| crystal | symmetry | method | result | lab value |
|---|---|---|---|---|
| Mo1 S4 Te2 W2 | P3m1, #156 | HSE06 | ε_inf 12.3; refractive index (RI) 3.50; birefringence Δn 1.658; reflectivity below the band gap 0.309; electronic dipole polarizability 35.5 Å³ per formula unit | - |
| Ca2 O9 P2 Ti1 | Cc, #9 | HSE06 | ε_inf 3.30; refractive index (RI) 1.82; birefringence Δn 0.072; reflectivity below the band gap 0.084; electronic dipole polarizability 16.5 Å³ per formula unit | - |
| Br1 C2 Cs1 N2 Ni1 | I4/mmm, #139 | r2SCAN and HSE06 | ε_inf 3.14; refractive index (RI) 1.77; birefringence Δn 0.007; reflectivity below the band gap 0.078; electronic dipole polarizability 14.6 Å³ per formula unit; maximum polar-mode LO frequency ω_LO 2188 1/cm | - |
| Co1 O4 Sr1 Y1 | I4mm, #107 | HSE06 | ε_inf 4.80; refractive index (RI) 2.19; birefringence Δn 0.019; reflectivity below the band gap 0.139; electronic dipole polarizability 11.1 Å³ per formula unit | - |
| BaAu2SnS4 | C2221 | r2SCAN and r2SCAN+rVV10 | ε_inf 6.86; ionic contribution to the dielectric constant 4.76; refractive index (RI) 2.62; birefringence Δn 0.404; reflectivity below the band gap 0.200; electronic dipole polarizability 31.9 Å³ per formula unit | - |
| Cr1 Mn1 O4 | Cmcm, #63 | r2SCAN+U and HSE06 | ε_inf 5.13; ionic contribution to the dielectric constant 4.27; refractive index (RI) 2.26; birefringence Δn 0.275; reflectivity below the band gap 0.150; electronic dipole polarizability 10.5 Å³ per formula unit | - |
| Cd1 Mg2 Te3 | Cc, #9 | r2SCAN and r2SCAN+rVV10 | ε_inf 5.65; ionic contribution to the dielectric constant 2.48; refractive index (RI) 2.38; birefringence Δn 0.007; reflectivity below the band gap 0.166; electronic dipole polarizability 29.4 Å³ per formula unit | - |
| Mo2 S1 Se3 | P3m1, #156 | HSE06 | ε_inf 12.3; refractive index (RI) 3.51; birefringence Δn 1.426; reflectivity below the band gap 0.310; electronic dipole polarizability 22.6 Å³ per formula unit | - |
| Ca2 Cr1 Mg1 N4 | Pmn21, #31 | HSE06 | ε_inf 5.07; refractive index (RI) 2.25; birefringence Δn 0.126; reflectivity below the band gap 0.148; electronic dipole polarizability 15.8 Å³ per formula unit | - |
| Ba2 N3 Nb1 | C2/c, #15 | HSE06 | ε_inf 5.56; refractive index (RI) 2.36; birefringence Δn 0.066; reflectivity below the band gap 0.164; electronic dipole polarizability 17.4 Å³ per formula unit | - |
| S3 Se1 Zn4 | R3m, #160 | HSE06 | ε_inf 5.36; refractive index (RI) 2.32; birefringence Δn 0.006; reflectivity below the band gap 0.158; electronic dipole polarizability 23.0 Å³ per formula unit | - |
| Bi2 Mg1 O6 Pd1 | P21/c, #14 | HSE06 | ε_inf 6.64; refractive index (RI) 2.58; birefringence Δn 0.277; reflectivity below the band gap 0.194; electronic dipole polarizability 19.3 Å³ per formula unit | - |
| FeSbO4 | Cmmm | HSE06 | ε_inf 4.66; refractive index (RI) 2.16; birefringence Δn 0.191; reflectivity below the band gap 0.134; electronic dipole polarizability 8.75 Å³ per formula unit | - |
| Ca1 S4 Sb2 | C2, #5 | HSE06 | ε_inf 6.90; refractive index (RI) 2.63; birefringence Δn 0.420; reflectivity below the band gap 0.201; electronic dipole polarizability 28.0 Å³ per formula unit | - |
| As1 Zn1 | Pbca, #61 | r²SCAN | ε_inf 16.5; ionic contribution to the dielectric constant 6.53; refractive index (RI) 4.06; birefringence Δn 0.362; reflectivity below the band gap 0.366; electronic dipole polarizability 7.77 Å³ per formula unit | - |
| O1 Zn1 | R3m, #160 | HSE06 | ε_inf 3.76; refractive index (RI) 1.94; birefringence Δn 0.008; reflectivity below the band gap 0.102; electronic dipole polarizability 2.70 Å³ per formula unit | O1 Zn1 (hexagonal, P63mc): refractive index 2.02 (anisotropic), size of the birefringence 0.016 (at 589 nm); O1 Zn1 (wurtzite, P63mc): electronic permittivity 3.75 |